Task: estimate the LDA result for gold substituting for zinc (Au_Zn) (3-fold site) in ordered ZnSn0.5Ge0.5O3 (R3, rhombohedral) (1/8 substitution).
Answer: a 5.158 Å, lattice constant c 13.79 Å, mean distance between the dopant and its 3 nearest neighbours 2.134 Å and per-atom volume change ΔV/V0 2.257 %